First-principles data

BiGe$_2$SbTe$_5$ (R3m), P = 6 GPa
functional: rev-vdW-DF2
change in volume: -11.97 %

N$_6$NbTa$_4$V (P$\bar{6}$), P = 7.5 GPa
functional: DFT (r2SCAN)
change in volume: -2.305 %

MoSe$_4$Sn (P$\bar{3}$m1), P = 1 GPa
functional: PBE+D3(BJ)
change in volume: -2.147 %

Ag$_2$I$_3$ (R$\bar{3}$c), P = 1.5 GPa
functional: DFT (r2SCAN)
change in volume: -4.070 %

Au$_2$GeInNi$_2$Pd$_2$ (P3m1), P = 1.5 GPa
functional: DFT (PBEsol)
change in volume: -0.984 %

HfO$_6$Sr$_2$Ti (P4/mmm), P = 6 GPa
functional: DFT (PBEsol)
change in volume: -3.094 %

SiGe (P3m1), at 4 GPa
functional: DFT (PBEsol)
change in volume: -4.321 %

Cr$_2$FH (P$\bar{4}$m2), P = 6 GPa
functional: DFT (PBE)
remark: not the ground state
change in volume: -10.99 %

Ba$_3$O$_9$Ti$_2$Zr (P4mm), P = 15 GPa
functional: DFT (PBEsol)
change in volume: -7.281 %

γ-titanium monohydride (P4$_2$/mmc), P = 10 GPa
functional: DFT-LDA
change in volume: -6.062 %

Be3AlPBi2 (P-6m2), at 4 GPa
functional: DFT (PBE)
change in volume: -5.833 %

Co5Ni2SiGe3 (P-6m2), at 3 GPa
functional: DFT (PBEsol)
change in volume: -1.443 %